Computed values

HSE06 gives Cs₂SnI₄ (space group Cmce, orthorhombic) a calculated Eg (direct) of 1.33 eV. r2SCAN gives NaLiBi₂O₄ (space group C2, monoclinic) an atomic volume of 15.6 Å3/atom. r2SCAN gives ScHfFe₄ (space group F4̄3m, cubic) a net spin moment of 1.17 Bohr magnetons per atom. r2SCAN+D4 gives TaI₃Br₂ (space group Pmmn, orthorhombic) a ΔHf of -0.71 eV atom⁻¹. r2SCAN gives ilmenite sodium bismuthate (space group R3̄, rhombohedral) an average discharge voltage to a 1.5 V cutoff vs. Li metal of 2.04 V, a gravimetric Li capacity (1.5 V lower cut-off) of 574 mAh/g and a volume expansion on discharge to 1.5 V vs. Li metal of 79 %. r2SCAN+U+rVV10 predicts that ZnMoCl₄ (space group Cm, monoclinic) has a ΔHf of -1.16 eV atom⁻¹. HSE06 gives Ca₂BN₂Cl (space group R3̄m, rhombohedral) a net spin moment of 0.00 Bohr magnetons per atom. r2SCAN linear response gives KMn4Sb3 (space group P4/mmm) (transition: Néel) a paramagnetic Curie temperature θp from linear-response theory of -1682 K and a width of the magnon spectrum calculated by linear response of 95 meV. r2SCAN gives scandium tantalate (space group P1̄, triclinic) (no spin) a calculated Eg (direct) of 4.07 eV. GW (G0W0 from r2SCAN) predicts that LuSeCl (space group Pmmn, orthorhombic) has a calculated energy gap of 3.86 eV. r2SCAN+D3 gives MgZr₃I₆ (space group R3̄, rhombohedral) a ΔHf of -0.79 eV atom⁻¹. r2SCAN predicts that Li₄NiFe₃O₈ (space group C2, monoclinic) has a calculated Eg (direct) of 0.82 eV.